Q: What does HSE06 hybrid DFT give for the Ti_{Hf}–Vac_{Hf} center in polar orthorhombic HfO2 (Pca21) (in the lowest form on its migration path) (remark: a rival form or path lies close; not checked against measurements)?
A: The relaxation volume in charge state -4 with the Fermi level at the valence band maximum is 8.1 Å^3 and the defect relaxation volume in charge state -4 at EF = E_CBM is 2.5 Å^3.